Task: estimate the HISS result for V₈Pd in I4/mmm, No. 139 (at 4.5 GPa).
Answer: mean atomic volume 12.8 Å^3/atom

Q: What does SG4 give for Cu₃In in Pm-3m, No. 221?
A: The mean atomic volume is 13.7 Å^3/atom.